Calculated properties

crystal; space group; method; remark; ΔHf [eV per atom]
orthorhombic AlIn₂NAs₂; Imm2, No. 44; GGA-PBE; -; -0.13
monoclinic GaInNAs; Pm, No. 6; PBE+D3(BJ); doubtful: it includes the strain energy of another functional's geometry; -0.02